* SrCrNiP$_{2}$(100) surface (I$\bar{4}$m2), slab thickness = 15.2 Å: DFT-r2SCAN electronic DOS in a window of about ±0.2 eV centered on the Fermi energy 0.319 states/eV per atom, spin polarisation of the electronic states near the Fermi level 44.05 %, maximum site-projected spin moment 2.996 μB